Simulation summary

compound; system; theory; remark; harmonic wavenumber [cm-1]
α-cristobalite SiO2(101) with 4.9 single silanols per nm²; "band of the Hf-N stretch of N bonded to two C and Hf (mixed with the rock of CH3 bonded to N; symmetric N-C stretch of CH3 bonded to N; one mode per cell) at the reacting site after the step O-Hf(C5H5)(NMe2)2* → O-HfH(C5H5)(NMe2)* + MeN=CH2 (earlier: HfCp(NMe2)3 binds at O-H and loses NMe2 as HNMe2), 1.6 nm² cell"; DFT-PBEsol; "such values missed their lab check in r2SCAN+rVV10; the product may have lower forms"; 527